DFT results

CdMg3O4 (No. 221) | r2SCAN meta-GGA (remark: doubtful: it includes the strain energy of another functional's geometry) | mixing energy relative to MgO and CdO in the Fm-3m structure: 152.1 meV/atom
Cd3MgO4 (No. 221) | r2SCAN meta-GGA (remark: doubtful: it includes the strain energy of another functional's geometry) | mixing energy relative to MgO and CdO in the Fm-3m structure: 106.3 meV/atom